DFT results

According to r2SCAN+rVV10, tetragonal K4GeBr6 (P4/mnc) has an enthalpy of formation of -1.59 eV per atom.
According to r2SCAN, tetragonal Pd5Ca2Sb2 (P4/mmm) has a principal component of the electric field gradient at the antimony site of 19.5 ×10²¹ V/m², an EFG asymmetry parameter η at the Sb site of 0.00, a modulus of the antimony nuclear quadrupole coupling e²Qq/h of 256 MHz and a highest NQR transition frequency for Sb of 76.9 MHz.
At the r2SCAN+U level, RaFeTeO6 (P312) shows a volume of 15.5 Å³/atom.
At the r2SCAN level, tetragonal ordered Ga0.8Al0.2 (P4/mmm) shows a Fermi-level density of states of 0.38 per eV per atom.